Calculated properties

PBEsol predicts that YNbCN (space group P-6m2) has a density of states within about 0.2 eV of the Fermi energy of 0.426 states/eV per atom.
rMS-RPBEl gives tetragonal Zr₈In₄Cd₃Ga (space group I4/mmm) (-0.5% uniaxial strain along [001]) a density of states within about 0.4 eV of the Fermi energy of 0.720 states/eV per atom.
r2SCAN predicts that orthorhombic Hf₃Zr₃Ta₂N₂ (space group Fmmm) has a theoretical density of 11.17 g/cm3, a mean nearest-neighbour (NN) spacing of 2.409 Å, a lattice parameter a of 8.815 Å, a lattice parameter b of 8.940 Å, a c-axis lattice parameter of 9.048 Å and a mean bond length between the Hf site and its 2 nearest neighbours of 2.207 Å.
PBEsol+DMFT gives tetragonal MnNi₅Al (space group P4/mmm) (remark: not the ground state) a largest lasting magnetic moment of any d shell in the paramagnetic regime of 3.068 μB and a maximum instantaneous local moment of a d shell of 3.349 μB.
r2SCAN+D3(BJ) predicts that orthorhombic In₃B₂AsSb₄ (space group Imm2) has a mean atomic volume of 26.1 Å³ per atom.
r2SCAN gives monoclinic CaGe₄O₉ (space group C2) (+1% biaxial strain in the (010) plane, other dimensions held) (remark: doubtful) a hole effective mass (harmonic mean over directions) of 5.566 m_e.
HSE06 predicts that tetragonal NiPt₅Zn₄ (space group P4/mmm) (remark: doubtful) has a mean atomic volume of 14.1 Å³ per atom.
r2SCAN predicts that tetragonal Rb₂CsNbO₄ (space group I4̄2m) has a calculated band-gap energy of 4.03 eV.
r2SCAN+rVV10 gives trigonal MoNb₂Se₃Te₃ (space group P3m1) a mean atomic volume of 24.2 Å³ per atom.
MACE-MPA-0 (machine-learned potential) gives La3Ag2NiSn3 (space group P-62m) (remark: without LO-TO splitting) a highest Γ-point phonon frequency of 147 cm-1.
r2SCAN gives monoclinic Pd₆Au₅In (space group P2/m) a bulk modulus K of 162 GPa.
r2SCAN gives monoclinic TiNb₃Co₂Si₄ (space group C2) a bulk modulus K of 211 GPa.
r2SCAN gives BaPb3 (space group R-3m) (+0.75% uniaxial strain along [0001]) (remark: doubtful) a strain-induced change in total energy of 0.318 meV/atom.
EAM (force field) predicts that Co5Ni (space group Cmmm) has a lowest zone-center optical phonon frequency (negative if imaginary) of 178.2 cm-1.
LDA predicts that trigonal NbMn₈Ni₃ (space group P3m1) (remark: doubtful: it includes the strain energy of another functional's geometry) has an E_form of 0.05 eV/atom.
r2SCAN-L gives rock-salt YSb (space group Fm-3m) a density of states within about 0.2 eV of the Fermi energy of 0.117 states/eV per atom.